Computed values

formula & space group & system & method & remark & result \\
\hline
gas-phase reaction Ni(EtCp)2 → Ni(EtCp)(CH3) + cyclo[C(CH2)CHCHCHCH] & - & - & rev-vdW-DF2//PBE0-D3(BJ) & the same calculation in ωB97M-V missed its lab check on main-group barriers; the saddle lies below the separated products; a bond opens before this saddle, over an unknown barrier & activation enthalpy at 298 K (one step) 230.3 kJ/mol \\
beta-Ga2O3 & C2/m, #12 & hydrogen–lithium defect pair (H_{i}–Li_{Ga}), Cs-symmetric center with net charge +1 at a 4-coordinated gallium position & PBEsol at r2SCAN's lattice & further local modes may be missing & bond length H-O (at the defect) 0.985 Å; distance H···O (to the nearest acceptor that the defect's H faces) 2.221 Å \\
Y2Au2Sn & P4_2/mnm, #136 & cell and coordinates from the r²SCAN meta-GGA & PBEsol + Boltzmann transport with a constant relaxation time & the same calculation in r2SCAN missed its lab check on Hall coefficients for a constant mean free path; so anisotropic that a polycrystal's value can lie far from the mean & ordinary weak-field Hall coefficient at 295 K (negative if electron-like) (field along a) -2.62 ×10⁻¹⁰ m³/C; ordinary weak-field Hall coefficient at 295 K (negative if electron-like) (field along c) 2.85 ×10⁻¹⁰ m³/C; ordinary weak-field Hall coefficient at 295 K (negative if electron-like) (averaged over directions) -0.799 ×10⁻¹⁰ m³/C \\
monoclinic HfO2 & P2_1/c, #14 & hafnium self-interstitial, charge +1, spin 1/2, about C1 symmetry, nucleus: O with 5 Hf at 2.15 to 2.47 Å and 1 O at 2.43 Å, 2.47 Å from the atom with the most spin & r2SCAN on HSE06 geometries & - & quadrupole coupling eQVzz/h of ¹⁷O -2.19 MHz; net spin on the atom (in its Voronoi cell) 0.014 electrons \\
α-cristobalite SiO2(101) surface with 4.9 single silanol groups per nm² & - & Si atom (in SiH2; bonded to 2 H, and to O and Si of the surface) of reacted SiH2 (turned into H3OSi (with OH from the slab, on Si)), surface coverage 0.61 nm⁻² & HSE06 ΔSCF on r2SCAN+rVV10 geometries & its lab check passed, but had no case like this; other products may be lower & core-level Si 2p3/2 binding energy (from the vacuum level of the adsorbate-free surface, calibrated to one measured line) 106.85 eV; core-level Si 2p3/2 binding-energy shift (relative to the substrate's own line) -1.84 eV \\
uptake of one H2O molecule by [NbO(C2H3O2)(OH)2(H2O)](aq) yielding [NbO(C2H3O2)(OH)3(H2O)]⁻(aq) plus H⁺(aq) & - & ligand, in any protonation state: acetate & ωB97M-V/C-PCM//B3LYP-D4 with no outer waters and a literature proton hydration energy & the same calculation in ωB97M-V/SMD missed its lab check & pKa at 25 °C 4.7 \\
In- and Nb-codoped o-HfO2 (Pca2₁), In at 6.25% and Nb at 6.25% of the cation sublattice & - & fully relaxed, one Hf28In2Nb2O64 special quasirandom structure (SQS), single-domain, x_1 along the long axis and x_3 along P, with P referenced to fluorite & r2SCAN+rVV10 & - & clamped-ion piezoelectric constant e33 0.62 C/m²; internal-strain part of the piezoelectric constant e33 -2.05 C/m²; clamped-ion elastic constant C33 449 GPa \\
amorphous In-Zn-O with In:Zn = 1:3 & - & In atom (with a share of the trapped electrons; neighbours O at 2.20, 2.21, 2.23, 2.26 and 2.39 Å; nearest metal Zn at 2.88 Å; 1.75 Å from the defect) at an O vacancy (charge 0; the missing O was bonded to 2 In and 2 Zn; nearest metals In at 1.7 Å, Zn at 2.3 Å, In at 2.5 Å, Zn at 2.6 Å and Zn at 3.1 Å) & LAK on r2SCAN geometries & such values missed their lab check, which had only other elements; a learned potential made the glass; it may ionize in a larger cell; includes a lasting rearrangement of the glass & quadrupole coupling C_Q of ¹¹⁵In 189 MHz; field-gradient asymmetry η 0.74 \\
adsorbate-free W(110) & - & B atom (in BH2; bonded to 2 H, and to 4 W of the surface) of reacted B2H6 (split into BH3 (on W), BH2 (on W) and H (on W)), surface coverage 0.88 nm⁻² & PBEsol ΔSCF on r2SCAN+rVV10 geometries & not checked against measurements; other products may be lower & core-level B 1s binding-energy shift (relative to B bonded to 4 H and B in gaseous B2H6, after adding the adsorbate-free surface's work function) -3.50 eV \\
SrPd5 & P6/mmm, #191 & monocrystalline with (0001) top facet, current flow in the plane of that facet and normal to [11-20], zero surface specularity & r2SCAN + a Boltzmann size-effect model & not checked against measurements; its bulk resistivity comes from a calculation that missed its lab check & thin-film resistivity at 295 K (5 nm thick) 28.0 μΩ cm; thin-film resistivity at 295 K (10 nm thick) 25.2 μΩ cm; thin-film resistivity at 295 K (20 nm thick) 23.6 μΩ cm \\
Mo & Im-3m & interstitial He, in the lowest form on its migration path & RPBE & the same calculation in PBEsol missed its lab check & lowest principal value of the elastic dipole (positive if it expands the crystal) 10.4 eV; middle principal value of the elastic dipole (positive if it expands the crystal) 10.5 eV; highest principal value of the elastic dipole (positive if it expands the crystal) 10.5 eV \\
exchange reaction Si(CH3)4(g) + Zn(C2H5)2(g) → Si(CH2CH3)(CH3)3(g) + Zn(C2H5)(CH3)(g) & - & - & PBE0-D3(BJ)//ωB97X-D3(BJ) & not checked against measurements & activation enthalpy at 298 K (from separated reactants, singlet path) 201.2 kJ/mol \\
a-In–Ga–Zn–O with cation ratio In:Ga:Zn = 3:1:1 & - & O atom (bonded to 1 In, 1 Ga and 1 Zn; 3.06 Å from the defect) at an O vacancy (charge +2; the missing O was bonded to 2 In and 2 Zn; nearest metals Zn at 2.2 Å, Zn at 2.7 Å, In at 2.9 Å, Ga at 3.1 Å and Ga at 3.1 Å) & LAK on r2SCAN geometries & such values missed their lab check; a learned potential made the glass & quadrupole coupling C_Q of ¹⁷O 4.45 MHz \\
gaseous SiEt2 & - & name: diethylsilicon & ωB97M-V//ωB97X-D3(BJ) & - & adiabatic electron affinity 0.43 eV \\
the aqueous cleavage of the Si-Si bond of Si(SiH3)2(OH)-SiH3 (a cluster model of silicon) by HF2⁻ & - & 2 further explicit waters, etchant at 1 mol/L, associative path & r2SCAN-D4/SMD//B3LYP-D4 & this method missed its lab check; in ωB97M-V/SMD it lies below a neighboring minimum, so is no barrier from that side & Gibbs energy of the third transition state relative to the separated reactants (H transfer, 25 °C) 55.7 kJ/mol \\
gaseous Co(SiH3)(CO)⁻ & - & doublet, anion of: carbonyl(silyl)cobalt & ωB97X-D3(BJ) & - & zero-point energy 0.837 eV; lowest harmonic wavenumber 56 cm-1; highest harmonic wavenumber 2060 cm-1 \\
the reaction CHCHCCH* → CHCHC* + CH* on Rh(211) & - & - & r2SCAN+rVV10//rev-vdW-DF2 & the same calculation in rev-vdW-DF2 missed its lab check; the slab's lower magnetic state isn't used & activation barrier from the adsorbed reactant 0.66 eV \\
SiMe(OMe)3 adsorbed on hydroxylated α-Al2O3(0001), with 15.3 bridging OH per nm² & - & undissociated, 0.73 molecules/nm² & HSE06-D3//r2SCAN+rVV10 & not checked against measurements & adsorption energy (negative if bound) -0.94 eV \\
polar orthorhombic (Pca21) Hf0.5Zr0.5O2 with Co on 9.38% of the cation sites and compensating vacancies on 4.69% of the O sites & - & cell relaxed to zero stress, single Zr15Hf14Co3O61 SQS, all units switched together via the tetragonal structure & r2SCAN+rVV10 & not checked against measurements; the reversed state isn't stable & barrier to reach the tetragonal phase 8.4 meV per formula unit \\
baddeleyite-type (P21/c) Hf0.5Zr0.5O2 with Ge substituting 3.12% of the cations and uncompensated vacancies on 3.12% of the O sites & - & stress-free, Zr16Hf15GeO62 SQS supercell, one configuration & r2SCAN+rVV10 & - & mean Bader charge of Ge 0.25 e; mean Bader charge of Hf 2.71 e; mean Bader charge of Zr 2.67 e; mean Bader charge of O -1.35 e \\
Rh2Si & Pnma, #62 & structure optimized with r2SCAN, axes chosen so that c > a > b & r2SCAN + spin-orbit coupling + Boltzmann transport with a constant mean free path & not checked against measurements & transverse orbital magnetoresistance Δρ/ρ (averaged over three axes, with field times mean free path at 100 T nm) 3.1 %; transverse orbital magnetoresistance Δρ/ρ (averaged over three axes, with field times mean free path at 1000 T nm) 73 %; longitudinal orbital magnetoresistance Δρ/ρ (averaged over three axes, with field times mean free path at 100 T nm) 1.0 %; longitudinal orbital magnetoresistance Δρ/ρ (averaged over three axes, with field times mean free path at 1000 T nm) 20 % \\
surface decomposition of SiH2Cl2* to SiH2Cl* + Cl* on the Si termination of TaSi2(10-12) & - & - & harmonic transition-state theory on RPBE//rev-vdW-DF2 & - & log10 of the forward rate constant in s⁻¹ (200 °C) 10.0; log10 of the forward rate constant in s⁻¹ (300 °C) 10.4; log10 of the forward rate constant in s⁻¹ (400 °C) 10.7; log10 of the backward rate constant in s⁻¹ (300 °C, per site at unit coverages) 6.4; log10 of the reaction probability per collision from the gas (300 °C) -6.9 \\
[Fe(NO2)(H2O)5]²⁺ complex in water & - & pentagonal bipyramidal, sextet, ligand bound by 2 O; ligand, in any protonation state: nitrite & ωB97M-V/SMD//B3LYP-D4 with 12 explicit outer waters & - & total intrinsic atomic orbital charge on the outer waters 0.76 e \\
(11 11 -1)_1/(-1-11)_2 asymmetrical tilt boundary (Σ = 9, [1-10] axis) in f.c.c. aluminum & - & - & r²SCAN & this method missed its lab check & grain boundary energy 0.613 J/m²; excess volume per area 0.43 Å \\